Computed values

| crystal | space group | theory | refractive index difference n_e − n_o |
|---|---|---|---|
| ordered Zn0.75Cd0.25Te | No. 215 | LDA | 0.000 |